Calculated properties

Zr2Al2O7 with an amorphous structure, reaction Al-O + H2 → Al-H + H-O of one molecule with one Al-O bond, at one 1.86 Å bond picked for a low transition state, with the attacked Al bonded to 5 O, and the leaving O to 2 Al and 2 Zr at angles of 90°, 132° and 140° to the bond, in the product / r2SCAN+rVV10 (remark: a learned potential made the glass; other bonds change too) / Bader charge of the attacked Al: 2.47 e / Bader charge of the leaving O: -1.40 e / Bader charge of the molecule's attacking H: -0.68 e / Bader charge of the transferred H: 0.58 e